First-principles data

TiSiC2 (P63mc) was studied in DFT-LDA, where its mh* (harmonic average over directions) equals 0.691 m₀.
Li3Ga3NbO8 (R-3m) was studied in MACE-MPA-0 (machine-learned potential), where its lowest ω_opt(Γ) (< 0 if imaginary) equals 68.29 cm⁻¹.
Within r2SCAN meta-GGA, Ba5Ni4CO13 (Pm) is found to have a largest local magnetic moment (spin contribution) of 1.200 Bohr magnetons.
Within PET-MAD-S 1.6 (machine-learned potential), MgPb₄Se₂Te₃ (I-4m2, #119) is found to have an E_form of -0.5 eV/atom.
Hg₄MgSeTe₄ (I-4, #82) was studied in r2SCAN meta-GGA, where its volume equals 34 Å3/atom.
InAlPSb (Pmm2, #25) (uniaxially strained by -2% along [001]) was studied in DFT (PBEsol), where its strain energy Es equals 1.758 meV/atom and its uniaxial stress (tension positive) equals -1.014 GPa.
Mn₃Fe₃Si₂ (P-6m2, #187) was studied in PET-OMat-S (machine-learned potential), where its single-crystal elastic constant C44 equals 49.77 GPa, its Poisson's ratio νH in the Hill approximation equals 0.321, its longitudinal sound velocity vl (polycrystalline) equals 5.962 km s⁻¹, its isotropic aggregate VS equals 3.062 km s⁻¹ and its ΘD (elastic) equals 455.6 K.
Within DFT (PBEsol), Pt₂CoNi₂Al₅ (C2/m, #12) (uniaxially strained by +0.8% along [010]) is found to have a cell parameter a of 12.61 Å, a lattice parameter b of 4.141 Å, a lattice parameter c of 5.114 Å, a ρ of 9.116 g/cc, a mean NN distance of 2.479 Å and a d_min(Al–first shell) of 2.443 Å.
A two-dimensional (2D) nanosheet of BiSbSeTe₂ (in-plane strain: +2%, biaxial) was studied in DFT (PBE), where its lowest ω_opt(Γ) (< 0 if imaginary) equals 37.12 cm⁻¹.
Within HSE06 hybrid DFT, AgO₄I (I-42m, #121) (+1% (001) biaxial strain, out-of-plane dimension fixed) is found to have a theoretical min. direct gap of 2.381 eV.
Within DFT (PBE), PdAl₂ (Fm-3m, #225) is found to have a volume of 17 Å3/atom.
Within DFT (PBE), SnOS (P4/nmm, #129) is found to have a theoretical bandgap of 0.0 eV.
Within DFT (PBE), Ge₃Si₅C₅Sn₃ (R3m, #160) (under biaxial strain of +4.5% in the (0001) plane) is found to have a cell parameter a of 3.754 Å, a lattice parameter c of 70.70 Å, a ρ of 4.472 g/cc, a mean NN distance of 2.129 Å, a d_min(C–first shell) of 1.896 Å and a first-shell C bond distance (max.) of 2.277 Å.
CdZn₇S₆Te₂ (P3m1, #156) was studied in DFT-LDA (remark: doubtful: the gap is so narrow that the bands may be crossed or inverted), where its theoretical bandgap equals 0.0 eV.
Within DFT (PBEsol), CoFe (R-3m, #166) (uniaxially strained by +1.5% along [0001]) (remark: doubtful) is found to have a DOS within ~0.2 eV of EF of 1.249 states/eV per atom and a spin polarisation in the vicinity of the Fermi level of -33.89 %.
InB5N6 (R32) was studied in DFT-LDA, where its theoretical min. direct gap equals 3.096 eV.